* In3Ga2AsSb4 (P1, #1), silicon on the indium site (SiIn) (next to 1 As and 3 Sb), 1 in 9: rMS-RPBEl (remark: doubtful: it includes the strain energy of another functional's geometry) energy of substitution 1.13 eV